beta-Si3N4, Ge_{N}, 3-coordinate N site, mean N–Si bond length 1.74 Å, spin-only moments 1 μB (charge -2) and 0 μB (charge -3) by DFT-r2SCAN (remark: it has rearranged away from the named sites; one charge is never the lowest (negative U); such energies were too low in their lab check) → optical ionization energy (vertical) for electron detrapping from charge -3 2.13 eV, photon energy of vertical emission on hole capture at charge -3, if radiative 2.86 eV
otherwise H-covered Si(110), reaction GeH3* + H* → GeH2* + H2(g) (elimination from an adsorbed fragment; the group's H leaves with the other site's H) at two bonded surface atoms (Ge-GeH3 and Ge-H), 1.25 nm² cell by transition-state theory on rev-vdW-DF2//r2SCAN+rVV10 (remark: not checked against measurements; may be too high, as the path was followed without spin) → common logarithm of the reaction rate constant over the barrier (s⁻¹) at T = 400 °C 1.0, common logarithm of the reaction rate constant over the barrier (s⁻¹) at T = 600 °C 3.8, common logarithm of the reaction rate constant over the barrier (s⁻¹) at T = 800 °C 5.5, common logarithm of the reaction rate constant over the barrier (s⁻¹) at T = 1000 °C 6.8
an isolated pair of neutral Kr and Ba atoms, lowest electronic state found, classical scattering by the repulsive part of the potential, by centre-of-mass energy by scalar-relativistic Hartree-Fock (remark: not checked against measurements) → MTCS at 100 eV 6.23 Å², MTCS at 300 eV 3.64 Å², MTCS at 1000 eV 1.89 Å², MTCS at 3000 eV 0.987 Å²
solid Zr(C13H14)Br2 (C13H14 has SMILES CC(C)(c1ccc[cH-]1)c1ccc[cH-]1), molecular crystal, space group P21/m, 2 formula units per primitive cell by rev-vdW-DF2 (remark: this method missed its lab check on differences between like compounds) → zero-point energy difference (gas − solid) -1.3 kJ/mol